Q: What does DFT (r2SCAN) give for BiAlTaO6 (P312, #149)?
A: The interband ε2 (3 eV) is 2.6 and the interband ε2 (5 eV) is 1.5.

Task: estimate the r2SCAN+rVV10 result for ZrNAt (Pmmn, #59).
Answer: energy above hull 0.0 meV/atom, density 6.91 g/cm³ and formation energy with spin-orbit coupling -1.469 eV/atom

Q: What does DFT (r2SCAN) give for Zr2CoGa3 (P63/mmc, #194)?
A: The resistivity times mean free path along worst axis is 27.2 ×10⁻¹⁶ Ω m² and the spin polarisation of current is 40 %.

Task: estimate the DFT (r2SCAN) result for Ni2RuCu (P4/mmm, #123).
Answer: absorption of a small sphere in water (400 to 700 nm) 10 μm²/μm³ and absorption of a small sphere in water (700 to 1350 nm) 2.3 μm²/μm³

Task: estimate the DFT (r2SCAN) result for Sc6SiS5 (C2/m, #12).
Answer: bulk modulus 98 GPa

Task: estimate the hybrid DFT (HSE06) result for RbNaRu2O8 (P2/c).
Answer: theoretical least direct gap 1.52 eV

Task: estimate the DFT (r2SCAN) result for PdRhF6 (P21/c, #14).
Answer: elastic constant (C46) -2.9 GPa

Q: What does DFT (r2SCAN) give for Ta3Nb2W4 (C2/m, #12)?
A: The shear modulus is 72.8 GPa, the Young's modulus is 198 GPa, the Poisson ratio is 0.36, the density is 16 g/cm³, the hydrostatic bulk modulus is 242 GPa and the universal anisotropy index is 0.25.